Formula	Space group	System	Functional	Remark	Result
reaction MoCp(CO)2(NO)* → MoCp(CO)2* + NO* on Mo(321) precovered with 10.8 O per nm²	-	cell cross-section 1.67 nm^2	r²SCAN+rVV10//rev-vdW-DF2	the same calculation in rev-vdW-DF2 missed its lab check on clean surfaces' barriers; the clean surface's value is doubtful	ΔE_TS relative to the clean surface (gas-phase reference for both) 3.50 eV
substitutional carbon (C_O) with additional hydrogen near the a-SiO2/a-InGaZnO4 heterointerface	-	a-InGaZnO4 side of interface 2, d = 2.5 Å	HISS	one site in one model; includes a wider rearrangement of the stack; an unsure charge correction; the passivant doesn't stay bonded at the defect; its depth differs with its charge; not checked against measurements	binding energy with respect to atomic H (positive = exothermic binding), q = +5 → +5 4.57 eV
RhAl (CsCl prototype), Σ3 (112)[1-10] symmetric tilt grain boundary, Cl on Rh site	-	replacing the most tightly squeezed rhodium atom, one solute atom for every 0.87 nm²	DFT-r2SCAN	not checked against measurements	segregation energy E_seg (zero: solute substituting in bulk RhAl, negative: bound) -0.44 eV
interstitial H in amorphous In-Sn-Zn oxide (In:Sn:Zn = 3:1:2)	-	mean over 3 sites with 2 In around the hydroxyl's O, Fermi level at the conduction band minimum, against ½H2	DFT-HSE06	a learned potential made the glass; not checked against measurements	E_form, charge state +1 -1.21 eV
single titanium adatom at a close-packed step of Nb(110)	-	-	transition-state theory on PBEsol	the same calculation in r2SCAN+rVV10 missed its lab check on barriers; functionals disagree on its spin; only a scale, as the barrier is under 3 kT	per-path rate constant for adatom hopping on the terrace at 400 °C 1.2e+11 s⁻¹
ZnInGaO4	R3m	zinc-site lanthanum (LaZn), ordered host, 1×10²⁰ defects per cm³ in charge state +1, excluding free-carrier scattering	r²SCAN + T-matrix and Boltzmann transport	this method missed its lab check on dopants that give free carriers; the defect's scattering is probably a little low; the real, disordered material conducts heat much less well	κ_ph(300 K) along c 9.55 W m⁻¹ K⁻¹
amorphous In-Ga-Zn oxide (In:Ga:Zn = 3:2:1)	-	H atom (neighbours Ga at 1.57 Å (which has 3 O), Zn at 1.93 Å (4 O); nearest O at 2.43 and 2.63 Å) at an O vacancy with one H 3.4 Å away (charge 0; as H on metal; the missing O was bonded to 1 Ga and 3 Zn; the metals nearest to the vacant site are Zn at 1.7 Å, Ga at 1.8 Å, Zn at 2.0 Å, In at 3.2 Å and Ga at 3.5 Å)	DFT-r2SCAN	a learned potential made the glass; this form is never the stable one in HSE06	local s spin magnetization inside the PAW sphere 0.001 electrons
a-In-Ga-Zn-O (In:Ga:Zn = 2:1:2) containing an Cl_i defect	-	-	DD-PBE0	a learned potential made the glass; not checked against measurements; a lower hop is often missed; one hop doesn't show how mobile it is	spread (standard deviation) across sites of the lowest one-hop diffusion barrier of Cl, charge -1 0.38 eV
Ce_Ga-doped α-Ga2O3 (R-3c) at 3.12% Ga-site occupancy (1.3×10^21 cm^-3)	-	non-SOC calculation, ordered array of neutral impurities, host at its undoped r2SCAN lattice constants	TASK on r²SCAN geometries	not checked against measurements; dopant states pin the Fermi level, so the carrier count is an estimate	calculated majority-spin in-gap impurity band centroid above the valence band edge 0.25 eV; calculated lower edge of the spin-up (majority) impurity band in the bandgap relative to E_V 0.09 eV; calculated E_top − E_VBM of the majority-spin in-gap impurity band 0.34 eV; fractional occupancy f of the majority-spin impurity band within the gap 100 %; Ce contribution to the majority-spin impurity band in the band gap 7 %; contribution of the atoms neighboring Ce to the majority-spin in-gap impurity band 46 %
aniline adsorbed on bare GaP(110)	-	coverage 0.80 per nm², intact	RPBE-D3//r²SCAN+rVV10	the same calculation in r2SCAN+rVV10 missed its lab check	electronic adsorption energy ΔE_ads, exothermic negative -1.22 eV
Ir(CH2CHCH2)3* → Ir(CH2CHCH2)2(CH2CCH2)* + H* on Ir(111) already carrying 5.6 × 10¹⁴ CO/cm²	-	cell cross-section 1.61 nm^2	harmonic transition-state theory on RPBE//rev-vdW-DF2	the barrier may be too low, as DFT didn't follow the whole path; may be too fast, as any rise to the separated fragments isn't counted; the reactant is unbound in this method, so this means little	log10 of the forward rate constant in s⁻¹ at 200 °C 3.3; log10 of the forward rate constant in s⁻¹ at 300 °C 5.0; log10 of the forward rate constant in s⁻¹ at 400 °C 6.2
amorphous In-Ga-Zn oxide (In:Ga:Zn = 1:3:6)	-	Zn atom (neighbours O at 1.89, 1.98, 2.01 and 2.48 Å; nearest metal Ga at 2.90 Å; 3.95 Å from the defect) at interstitial H (charge +1; as a hydroxyl; nearest metals Ga at 2.4 Å, Zn at 2.6 Å, Zn at 2.6 Å, Ga at 2.8 Å and Zn at 3.1 Å)	r²SCAN ΔSCF	not checked against measurements; a learned potential made the glass; without the cell's charged background, about 0.2 eV higher per unit of positive charge	ΔE_B(Zn 2p) with respect to the pristine-film Zn average 1.01 eV
bare (0001) β-Si3N4	-	C atom (bonded to 2 H, N and C; one of 6 alike) of intact adsorbed Ta(NtBu)(NEt2)3, coverage = 0.67/nm2	r²SCAN ΔSCF on r²SCAN+rVV10 geometries	not checked against measurements; the surface is metastable, as it has a lower form	core-level C 1s binding-energy shift (relative to C bonded to 2 H, N and C in gaseous Ta(NtBu)(NEt2)3, a mean over 6 such atoms) 0.85 eV; initial-state part of the C 1s shift (relative to C bonded to 2 H, N and C in gaseous Ta(NtBu)(NEt2)3, a mean over 6 such atoms) 1.69 eV; final-state (screening) part of the C 1s shift (relative to C bonded to 2 H, N and C in gaseous Ta(NtBu)(NEt2)3, a mean over 6 such atoms) -0.84 eV
single niobium adatom at a close-packed step of Pt(100)	-	-	transition-state theory on PBEsol with r²SCAN+rVV10's prefactor	the same calculation in r2SCAN+rVV10 missed its lab check on barriers; the adatom is metastable, as it's lower once it enters or rearranges the surface; the prefactor is assumed, and may be tenfold off	k_ex,down per path (T = 25 °C) 1e+08 s⁻¹; k_ex,down per path (T = 100 °C) 8.4e+08 s⁻¹; k_ex,down per path (T = 250 °C) 9.1e+09 s⁻¹; k_ex,down per path (T = 400 °C) 3.4e+10 s⁻¹
clean silver (111) surface	-	ordered monolayer of the amine C12H27N (R-NH2 → RNH2*, R = dodecyl), coverage 3.97 molecules nm⁻², 2 per surface cell	optB88-vdW on rev-vdW-DF2 geometries	not checked against measurements; noisy by about 0.05 eV	bare-surface work function Φ_0 4.81 eV
α-Al2O3	-	platinum at an interstitial site (Pt_i), spin-polarized, total moment 1 μB at charge state -1 and 0 μB at charge state -2, not the lowest-energy structure but a metastable one at charge state -2	DFT-HSE06	one charge is never the lowest (negative U); such barriers missed their lab check, and real ones can be far lower	classical e⁻ capture barrier (CCD curve crossing, q_initial = -1) 0.09 eV; Marcus-theory energy barrier to electron capture, initial charge -1 0.06 eV